Calculated properties

low-cristobalite SiO2(101) (single-silanol coverage: 4.9 nm⁻²), band of the bend of OH bonded to Hf (mixed with the torsion of OH bonded to Hf; one mode per cell) at the reacting site after the step O-HfBr3* + H2O → O-HfBr2(OH)* + HBr (earlier: HfBr4 binds at O-H and loses Br as HBr), 1.6 nm² supercell
functional: rev-vdW-DF2
remark: not checked against measurements; the product may have lower forms; less sure, as it couples to atoms that were held
infrared intensity (per cell, field normal to the surface): 55 km/mol